Computed values

PBEsol+D3 run on ordered BeTe0.5Se0.5 (space group P-4m2) (remark: doubtful: it includes the strain energy of another functional's geometry) finished: energy of mixing from BeTe and BeSe in the F-43m structure = 32.15 meV/atom
PBE+D3(BJ) run on ordered BeTe0.25Se0.75 (space group P-43m) (remark: doubtful: it includes the strain energy of another functional's geometry) finished: energy of mixing from BeTe and BeSe in the F-43m structure = 30.70 meV/atom